compound; space group; system; theory; remark; electron effective mass [m0]
Ir₄Sb₄SeS₃; No. 146; -; DFT (PBEsol); -; 0.69
1T-HfS₂; No. 164; -1% axial strain in the [0001] direction; r²SCAN+D3(BJ); -; 0.62
CaPb₂Te₃; No. 71; -; BLYP; -; 0.17
PoSbBr; No. 156; -; r²SCAN+rVV10; -; 0.10
C₆H₆S₆; No. 14; at a pressure of 4.5 GPa; HISS; -; 1.28
C₁₀H₄Br₂N₄S₄; No. 14; -; r²SCAN+D3(BJ); -; 1.70
beta-SnSe; No. 63; +1.5% (001) biaxial strain; hybrid DFT (HSE06); -; 0.19
Fr₂NiH₄; No. 139; -; HLE17; -; 0.61
Sr2ScTaO6; P4/mmm; -; mBJ; doubtful; 0.56
Al2Ti2O7; C2/c; at 6 GPa; DFT (r2SCAN); -; 2.33
Rb₂NaNF₆; No. 225; in the unit cell of Cs₂NaNF₆; DFT (LDA); -; 1.41
HfSn₂S₄Se₂; No. 164; -; TASK; -; 0.47
Pb₃Sn₂O₇; No. 167; -; DFT (r2SCAN); -; 1.15
Na₅CuO₂Te; No. 123; sheared by +3.6% between the [100] and [001] axes; hybrid DFT (HSE06); -; 0.53
C₈H₅BrN₂O₆; No. 2; -; rVV10; doubtful; 9.10
BeMg₃S₂Se₂; No. 160; -; DFT (PBEsol); -; 0.22
Au₂SiSe₃; No. 36; in the unit cell of Ag₂SiSe₃; SCAN; -; 0.38
C₇H₃F₂As; No. 11; at a pressure of 4 GPa; rVV10; doubtful: the cell isn't fully relaxed; 1.79
Mg₂C₃; No. 58; +1% (001) biaxial strain; rSCAN; -; 0.46
C₁₆H₆S₆; No. 15; -; r²SCAN+D3(BJ); doubtful; 2.99
La₂STeH₂; No. 164; +1% axial strain in the [11̄00] direction; hybrid DFT (HSE06); -; 0.31
pyrochlore Sc₂Si₂O₇; No. 227; -; DFT (PBEsol); -; 1.71
Ca₂PbCl₆; No. 162; -; PBEsol+D3(BJ); -; 2.32
Li₄CdN₂; No. 12; +1.2% (0001) biaxial strain; r²SCAN+D4; doubtful; 0.62
C16H10HgN4O2; P-1; -; HSE06+D3(BJ); -; 0.97
GaAl2N3; Amm2; on the lattice of InAl2N3; DFT (r2SCAN); -; 0.21
Sr₃Ge₂O₇; No. 139; -; DFT (r2SCAN); -; 0.37
C₂N₂O₆Se₂; No. 15; in the unit cell of C₂N₂O₆S₂; r²SCAN+D3(BJ)-ATM; -; 0.85
C2H8N6NiS2; P21/c; at 4 GPa; r²SCAN+rVV10; doubtful: the result may have an error that comes from the set-up or the analysis; 2.98
C9H6FNO3Se; P-1; on the lattice of C9H6FNO3S; r²SCAN+D3(BJ); doubtful; 3.13
Sc6InGaAl4N12; Cm; -; DFT (PBEsol); doubtful: two programs disagree under PBEsol; 1.16
Cu2Tl2SiGeSe8; C2; on the lattice of Cu2In2SiGeSe8; DFT (r2SCAN); -; 0.12